Computed values

With r2SCAN, we obtain for AlB₄Yb (space group No. 65) a colour CIELAB (L*) of 73, a colour CIELAB (a*) of 1, a colour CIELAB (b*) of 8 and a colour CIELAB (C*) of 8.
Calculations on Ge₆PtYb₂ (space group No. 38) with r2SCAN yield a states at Fermi level with spin-orbit coupling of 1.25 per eV per atom.
With r2SCAN, we obtain for Ag₂AlAu₄Y (space group No. 166) a quadrupole coupling size (Al) of 5.69 MHz and a highest NQR line (Al) of 1.71 MHz.
Calculations on I₁₀PtY₆ (space group No. 2) with r2SCAN+rVV10 yield an elastic constant (C24) of -0.8 GPa, an elastic constant (C25) of -1.4 GPa, an elastic constant (C26) of -5.4 GPa, an elastic constant (C34) of -6.2 GPa, an elastic constant (C35) of -3.7 GPa and an elastic constant (C36) of 0.5 GPa.
Calculations on calcium indium sulfide (space group No. 91) with r2SCAN yield a calculated band gap of 1.4 eV. Experimentally, CaIn2S4 (Fd-3m) has a band gap of 1.98 eV.
Calculations on AsCl₃N₂Sr₆ (space group No. 12) with r2SCAN+rVV10 shifted to the HSE06 gap yield a calculated onset above band gap of 0.16 eV, an onset of direct absorption at 10 per μm of 3.01 eV, a direct absorption at 589 nm of 0.00 per μm and an efficiency of an ideal solar cell 0.5 μm thick by direct absorption of 9.8 %.
With r2SCAN, we obtain for Al₂NNiTa₃ (space group No. 227) a permittivity at 633 nm (ε1) of 2.5 and a permittivity at 633 nm (ε2) of 22.
With r2SCAN, we obtain for Ag5F (space group Cmmm) a wavelength (dip in reflectance) of 410 nm and a reflectance (dip in reflectance) of 29 %.